Calculated properties

Q: What does DFT (PBEsol) give for rock-salt MgO with 4 Be for Mg in 16 formula units (one quasi-random cell, (001) film at -1% biaxial strain, space group P1, pseudocubic axes a ≤ b, single domain at 0 K and fixed strain) (remark: not checked against measurements; r2SCAN+rVV10 misses the rise in permittivity seen in real (Be,Mg)O films)?
A: The cross-plane relative permittivity εr from the D–E chord between ±1 MV/cm is 11.5, the through-thickness polarization induced by a 1 MV/cm field (polarity with the weaker response) is 0.93 μC/cm2 and the out-of-plane energy storage density at 1 MV/cm (stiffer polarity) is 0.46 J/cm³.

Task: estimate the DFT (PBEsol) result for polar orthorhombic (Pca21) HfO2 with uncompensated vacancies on 3.12% of the O sites (stress-free, Hf32O62 cell, single domain, axis 1 the long one and 3 along the polarization as counted from fluorite) (remark: not checked against measurements).
Answer: stiffness matrix element C44 90 GPa, stiffness matrix element C55 92 GPa and stiffness matrix element C66 133 GPa

Task: estimate the PBEsol on r2SCAN geometries result for substitutional Ge on the Si site at a stacking fault on the (110) plane in molybdenum disilicide (I4/mmm) (fault vector 1/4[1-11]) (remark: not checked against measurements).
Answer: ΔE_seg (site adjacent to the fault plane, nearest position, negative = segregation favored) 0.051 eV and segregation energy at the lowest-energy site near the fault (negative = bound) -0.003 eV

Task: estimate the rev-vdW-DF2 result for SiCl2 adsorbed on Ru(0001) already carrying 15.7 Si adatoms per square nanometre (surface cell area 1.02 nm²) (remark: the layer is metastable).
Answer: total net Bader charge summed over the adsorbate atoms -0.01 e, work-function difference between the surface with and without the adsorbate 0.06 eV and wavenumber of the stiffest harmonic adsorbate mode 522 cm⁻¹

Task: estimate the ωB97X-D3(BJ) result for gaseous LaCl2Br⁻ (doublet, anion of: bromodichlorolanthanum).
Answer: Hirshfeld charge on La 0.25 e, q_Hirshfeld per Cl atom -0.42 e, Hirshfeld charge on Br -0.41 e, net Hirshfeld spin population at the La site 0.95, spin population (Hirshfeld) of each chlorine atom 0.02 and net Hirshfeld spin population at the Br site 0.02

Q: What does r2SCAN meta-GGA give for interfacial Si in the Ir(111)/Ti-TiN(111) coincidence interface (Ti-terminated TiN) (solute in place of Ir, 1.2 Å away from the interface plane, areal density one solute per 1.02 nm², 16:13 cell matching, rotation angle 13.9°, TiN in-plane strains of 0.8% and 0.8%) (remark: not checked against measurements; an idealized interface, with no sites tried inside the TiN)?
A: The solute binding energy relative to a substitutional site in bulk Ir, negative if bound is -0.01 eV.

Task: estimate the r2SCAN+rVV10 result for the reaction [C2H5O]* + HfCl4 → Cl* + [C2H5O]HfCl3* at a full inhibitor layer of ethanol (bound by EtOH + OH* → C2H5O* + H2O; 4.5 per nm²) on hydroxylated monoclinic ZrO2(-111), with 4.5 bridging OH per nm² (1.33 nm² cell) (remark: not checked against measurements; from a constrained structure, not a true saddle).
Answer: TS energy relative to separated reactants -0.59 eV

Q: What does r2SCAN meta-GGA give for a Pt_Ge center in diamond-cubic germanium (μ_tot(q = -1) = 1 μB, μ_tot(q = -2) = 0 μB) (remark: the spin is unsure; one charge would lose its carrier to a band; this method missed its lab check)?
A: The (1−/2−) charge transition level above the VBM is 0.57 eV and the (1−/2−) charge transition level below the CBM is -0.12 eV.
In experiments on Ge (Fd-3m), the defect level above the valence band is 0.2 eV (for Pt, acceptor, second of three levels) and the defect level below the conduction band is 0.2 eV (for Pt, second acceptor level).

Q: What does a mean-field microkinetic model on rev-vdW-DF2 (worse than guessing on published processes) give for plasma-free ALD of Mo metal on Mo(110) by successive pulses of MoF6, NH3 and H2 (doses: 10 Pa for 2 s then 100 Pa for 10 s then 100 Pa for 10 s, with 5 s purges) (remark: this model missed its lab check; by-products leave only because the model's crowding weakens their binding; self-limited growth, with solid MoN favoured)?
A: The net Mo deposition per ALD cycle at 300 °C is 1.1 atoms/nm².

Task: estimate the PBEsol on HSE06 geometries result for C on Si's site in β-Si3N4 (P63/m) (charge -1, spin 1/2, about C1 symmetry, nucleus: Si with 4 N at 1.72 to 1.74 Å, 2.52 Å from the atom with the most spin) (remark: this charge is never the stable one; the isotropic part lacks core polarization).
Answer: isotropic ²⁹Si hyperfine parameter A_iso -65.0 MHz and ²⁹Si dipolar hyperfine coupling T (A∥ = a_iso + 2T) -3.49 MHz

Q: What does rev-vdW-DF2 give for an interstitial C impurity in the subsurface of Ir(211) (stepped) (1.4 carbon atoms per nm², in the most stable of the sites lying up to 2.15 Å under the surface)?
A: The h_C above the clean-surface top atomic plane is -0.72 Å, the nearest-neighbor C–Ir distance is 1.85 Å and the net Bader charge of C is -0.38 e.

Task: estimate the r2SCAN with a full core hole result for an O atom (neighbours Zn at 2.00 Å (which has 5 O), In at 2.10 Å (4 O), In at 2.30 Å (5 O), In at 2.31 Å (5 O); 2.6 Å from the defect) at an O vacancy (charge 0; the missing O was bonded to 1 In, 1 Ga and 1 Zn; nearest metals Ga at 1.6 Å, Zn at 1.7 Å, In at 2.3 Å, In at 3.0 Å and Zn at 3.1 Å) in amorphous mixed oxide of indium, gallium and zinc in the atomic proportions 4:2:3 (remark: such values missed their lab check; a learned potential made the glass).
Answer: chemical shift of the O K absorption edge onset vs. the same atom with the defect absent -0.63 eV and O K-edge absorption centroid shift relative to the same atom without the defect -0.16 eV

Task: estimate the HSE06-D3(BJ)//r2SCAN+rVV10 result for the reaction Zr(Me2amd)* + 3 F* → Zr vacancy + ZrF3(Me2amd)(g) (Me2amd = N,N'-dimethylacetamidinate) at a top Zr atom (originally bonded to 6 F) on (100) surface of β-ZrF4 (1.54 nm² surface cell) (remark: not checked against measurements).
Answer: etch product desorption energy 3.73 eV

Q: What does RPBE//r2SCAN+rVV10 give for the etch step (*Ge)SiCl3 → *GeCl + SiCl2(g) (SiCl2 leaving; once the site has reacted with 2 HCl) on Si0.5Ge0.5(100)(2×1) with two Cl per dimer (one on each atom) (Si site with initial bond lengths Si–Cl 2.03, 2.03, 2.04 Å and Si–Ge 2.43 Å, 2.03 and 2.43 Å bonds cleaved, 1.22 nm² cell) (remark: r2SCAN+rVV10 missed its lab check on barriers; includes the strain of a crowded layer; may include the relief of strain in an etched pit; one random arrangement of the alloy)?
A: The energy barrier for the back reaction from the adsorbed product complex is 0.71 eV.

Task: estimate the r2SCAN meta-GGA result for F on O's site in a stack of orthorhombic Hf0.5Zr0.5O2 between W(001) electrodes with 6.0 more O per nm² (in orthorhombic Hf0.5Zr0.5O2, 8.9 Å from the outermost electrode plane at interface 2, site coordinated by 2 Hf and 1 Zr, 7.5×10¹³ cm⁻²) (remark: one site in one model; not checked against measurements).
Answer: E^f at EF of the metal electrode, vs. F2 and O2 molecules -0.12 eV

Q: What does ωB97M-V/SMD//B3LYP-D4 give for hydrolytic Si–N scission mediated by aqueous H3PO4 in a Si(NHSiH3)(OH)2-NHSiH3 cluster representing silicon nitride (3 additional explicit H₂O, etchant at 1 mol L⁻¹, associative reaction path) (remark: this method missed its lab check)?
A: The Gibbs free energy of the reactant complex relative to the separated reactants at 25 °C is 24.2 kJ/mol, the ΔG‡(TS1) vs. separated reactants (Si–O formation, 25 °C) is 50.8 kJ/mol, the Gibbs energy change from the separated reactants to the first intermediate (adduct) at 25 °C is 35.8 kJ/mol, the Gibbs free energy of the second intermediate (adduct) relative to the separated reactants at 25 °C is 28.9 kJ/mol, the ΔG‡ for H transfer via TS3 measured from the separated reactants at 25 °C is 36.8 kJ/mol and the G_rel of the 3rd intermediate (adduct, T = 25 °C, zero at isolated reactants) is 6.3 kJ/mol.

Q: What does DD-RSH-CAM give for K on C's site in C (Fd-3m)?
A: The emission bandwidth at room temperature for electron capture by a center of charge +1 is 0.36 eV.

Q: What does HISS give for the Li_Zn–V_In center in IGZO (P2/m) (cation-ordered structure, In site coordinated by 6 O, average distance 2.19 Å, total magnetic moment 3 μB for q = +1 and 2 μB for q = 0) (remark: the same atoms are lower as another defect; such values missed their lab check)?
A: The E(q = +1, Req of q = 0) − E(q = +1, Req of q = +1) is 1.21 eV, the Huang–Rhys factor on the q = +1 potential energy surface, starting from the q = 0 structure is 36, the effective phonon frequency ħΩ for charge state +1 in the +1/0 configuration coordinate diagram is 30 meV, the E(q = 0, Req of q = +1) − E(q = 0, Req of q = 0) is 1.52 eV, the Huang–Rhys factor on the q = 0 potential energy surface, starting from the q = +1 structure is 42 and the effective phonon frequency ħΩ for charge state 0 in the +1/0 configuration coordinate diagram is 33 meV.

Q: What does HSE06 + transition-state theory with a kT/h prefactor give for a threefold-coordinated Ga atom with one dangling bond and three N neighbours, near the interface between Si3N4 and the polar faces of GaN (0.6 Å into the GaN from interface 1, the Ga face, (0001), of GaN against Si3N4, total charge 0, reaction: Ga• + H2 → Ga-H + H) (remark: one path at one site in one model; the released atom ends up bonded, not free; not checked against measurements)?
A: The log10 of the zero-point-energy-corrected forward reaction frequency in Hz (s⁻¹) at 125 °C is 6.0, the log10 of the zero-point-energy-corrected forward reaction frequency in Hz (s⁻¹) at 400 °C is 9.1, the decadic logarithm of the ZPVE-corrected rate constant of the reverse reaction in s⁻¹ at 125 °C is -2.2 and the decadic logarithm of the ZPVE-corrected rate constant of the reverse reaction in s⁻¹ at 400 °C is 4.2.

Q: What does optB88-vdW//rev-vdW-DF2 give for SiH2F* → SiH2* + F* on Co/Si-terminated CoSi(100) (remark: not checked against measurements)?
A: The reaction energy at infinite separation of the adsorbed species is 0.34 eV.

Task: estimate the ωB97M-V//ωB97X-D3(BJ) result for gaseous CH2FCH2F (name: 1,2-difluoroethane) (remark: not checked against measurements; spin-contaminated; the ion is at best metastable).
Answer: VDE of the anionic complex of weakly interacting fragments 3.88 eV

Task: estimate the r2SCAN-D4//PBE0-D3(BJ) result for the gas-phase reaction Al(C2H5)2Cp → AlCp + CH3CH2CH2CH3 (remark: not checked against measurements).
Answer: reaction enthalpy ΔrH at T = 298 K 33.2 kJ/mol

Task: estimate the PBEsol on r2SCAN+rVV10 geometries result for the 180° domain wall on the (11-20) plane in wurtzite Al0.625Sc0.375N (armchair polarity-inversion boundary, single sample of random alloy occupancy over 240 sites) (remark: not checked against measurements).
Answer: σDW 182 mJ/m² and average domain wall migration barrier per unit area for a one-step advance of a flat wall 132 mJ/m²

Task: estimate the LAK on r2SCAN geometries result for an O atom (neighbours Ga at 1.84 Å (which has 3 O), Ga at 1.89 Å (4 O), Ga at 1.99 Å (5 O); 2.83 Å from the defect) at an O vacancy (charge +1; the missing O was bonded to 3 Ga; nearest metals Ga at 1.8 Å, Ga at 1.8 Å, Ga at 2.0 Å, Ga at 3.3 Å and Ga at 3.5 Å) in a-InGaO (In:Ga = 1:5) (remark: not checked against measurements; a learned potential made the glass; this form is never the stable one in HSE06).
Answer: ¹⁷O a_iso -57.7 MHz, principal value of A(¹⁷O) with the smallest magnitude -47.8 MHz, principal ¹⁷O HFCC (middle in magnitude) -48.2 MHz and ¹⁷O hyperfine coupling Azz (largest-magnitude principal value) -77.0 MHz